Computed values

Zr4CN(101) surface in I4_1md
functional: r²SCAN
γ_surf: 2.05 J m⁻²

SOF2 in P21, (010) surface
functional: r²SCAN+rVV10
remark: may be polar
γ_surf: 0.33 J m⁻²

Ag2ZnSiTe4(102) surface in I-4
functional: r²SCAN+rVV10
γ_surf: 0.46 J m⁻²

Be3MoN4(110) surface in P-43m
functional: r²SCAN
γ_surf: 2.22 J m⁻²

AgCuCdSiSe4(001) surface in I-4
functional: r²SCAN
remark: may be polar
γ_surf: 0.96 J m⁻²

cubic zirconium(IV) nitride(411) surface
functional: r²SCAN
remark: may be polar
γ_surf: 2.25 J m⁻²

WMo2Tc3Al(001) surface in P4/mmm
functional: r²SCAN
γ_surf: 2.60 J m⁻²

ZnMnS2 in I-42d, (111) surface
functional: r²SCAN
remark: may be polar
γ_surf: 0.88 J m⁻²